Simulation summary

Within ωB97M-V//r2SCAN+rVV10, the etch step (*O)3SiF + Cl2(g) → (*O)2SiClF + *OCl (Cl2 breaking the Si-O back bond) on amorphous SiO<sub>2</sub> film surface carrying 4.1 fluorine atoms per nm² (at a site where one Si atom starts bonded to F at 1.56, O at 1.61, O at 1.62, O at 1.63 Å, 1.45 nm² cell) (remark: r2SCAN+rVV10 missed its lab check on barriers; a lower path may exist; a spin crossing wasn't calculated; one patch of a glass that a learned potential made; one site of one small amorphous model; the surface is metastable, as it has a lower form) is found to have an activation barrier (from the adsorbed state) of 4.03 eV, a transition-state energy (relative to the separated reactants) of 3.65 eV, a reverse barrier of 3.34 eV and an overall barrier (largest rise from any state to a later one) of 4.03 eV. The etch step (*Ge)GeCl3 + H(g) → *Ge• + GeHCl3(g) (H• breaking the last Ge-Ge back bond) on Ge(111) with one H on each top Ge atom (1.25 nm² cell) was studied in r2SCAN+rVV10 (remark: this method missed its lab check on barriers; its electronic state is in doubt; semilocal DFT tends to lower or remove radicals' barriers), where its activation barrier (from the adsorbed state) equals 0.27 eV, its transition-state energy (relative to the separated reactants) equals 0.22 eV, its reverse barrier (from an intermediate) equals 1.13 eV and its overall barrier (largest rise from any state to a later one, desorption included) equals 0.32 eV. The reaction SnCl3* → SnCl2* + Cl* (decomposition of an adsorbed fragment; the group's Cl moves to a surface Si atom that is three or more bonds from its site, and its Sn atom bonds to a surface Si atom that is three or more bonds from its site) at the two atoms of one dimer (Si-SnCl3 and Si-Cl) on Si(001) 2×1 surface without co-adsorbates (2.36 nm² cell) was studied in r2SCAN+rVV10 (remark: this method missed its lab check on barriers; a higher saddle may lie on the way; may be too high, as neighbouring dimers tilt alike at a saddle; the saddle covers only a later part of the step; the surface rearranged as it relaxed), where its activation barrier (from the start of the path) equals 0.10 eV and its overall barrier (largest rise from any state to a later one) equals 0.10 eV.